DFT results

[r²SCAN+D3(BJ)-ATM+SOC] Ta2Au (010) surface (Fmmm), film 10.6 angstroms in thickness: surface energy = 2.57 J/m^2
[DFT-PBEsol] Au2Cu3InSn6 (P-3m1): compression modulus = 81 GPa
[DFT (r2SCAN)] Y3Sc3In2N8 (P2/m), phosphorus at the nitrogen position (P_N) (next to 1 In, 2 Sc and 3 Y), 1 out of 16: substitution energy = 2.48 eV
[DFT (r2SCAN)] MgIn2SiO6 (I4/m): calculated bandgap = 1.30 eV